## zinc-blende GeSi in F-43m, #216, oxygen–fluorine complex (O(i)–F(i)), an ordered alloy, charge -1, Cs symmetry, atom: the defect's O, with 1 Si and 1 Ge as neighbours
DFT (r2SCAN) results
remark: the defect has a further local mode, which wasn't calculated
Si–O–Ge bond angle: 127 °